Calculated properties

Q: What does DFT (r2SCAN) give for Ba2MgZn4Sn3 in P-4m2?
A: The Re εr at 633 nm wavelength is 6.4 and the dielectric loss factor ε″ at 633 nm wavelength is 23.